{"formula": "cubic SnTe (111) grown on hexagonal MoSe2 (0001)", "xc": "r²SCAN+rVV10 with HSE06 band edges", "VBO (SnTe relative to MoSe2) [eV]": 1.11, "CBO (SnTe relative to MoSe2) [eV]": -0.0388}